Simulation summary

[WC] PbSi9 (space group #82), +3.6% shear strain between [110] and [001] (remark: doubtful: the gap is so narrow that the bands may be inverted): CBM effective mass = 0.32 m_e
[r2SCAN] Ba2LaNbO6 (space group #12): CBM effective mass = 0.81 m_e
[PBE] La2YAl3O9 (space group #65): CBM effective mass = 0.55 m_e
[PBE] As2TaNbO8 (space group #6): CBM effective mass = 1.84 m_e
[PBE] Ga4PAs3 (space group #160): CBM effective mass = 0.03 m_e; vs experiment: GaP0.25As0.75 (alloy, F-43m): electron mass 0.15 m_e (5.7e+18 carriers per cm³, 300 K, n-type, reflectivity and Faraday rotation)
[PBEsol] Al3PAsSb (space group Cm): CBM effective mass = 0.32 m_e
[LDA] InAl3O6 (space group #146): CBM effective mass = 0.36 m_e
[LDA] KLaTi2O6 (space group #123): CBM effective mass = 0.58 m_e
[TASK] CaZnAsI (space group #25): CBM effective mass = 0.27 m_e
[rev-vdW-DF2] Sn4AsF4Cl (space group #8): CBM effective mass = 0.63 m_e
[LDA] MgZn4S5 (space group #160): CBM effective mass = 0.18 m_e
[GLLB-SC] rhombohedral Al4C3, +0.8% biaxial strain in the (0001) plane (remark: doubtful): CBM effective mass = 0.38 m_e
[PBE+D3(BJ)] GeSSe (space group P1): CBM effective mass = 0.75 m_e
[r2SCAN] Ba2TiSnO6 (space group #38): CBM effective mass = 0.43 m_e
[LDA] GeSi3O8 (space group #12), +2.25% biaxial strain in the (010) plane: CBM effective mass = 0.46 m_e
[rev-vdW-DF2] YSc2AlN4 (space group #1), P1 order with 58% unlike pairs: CBM effective mass = 0.27 m_e